Calculations on In<sub>4</sub>Ga<sub>2</sub>As<sub>3</sub>Sb<sub>3</sub> (P3m1) (+1% strain along the [1-100] axis, no transverse cell relaxation) with r²SCAN yield an energy relative to the unstrained cell of 0.818 meV/atom and a uniaxial stress, positive in tension of 0.867 GPa.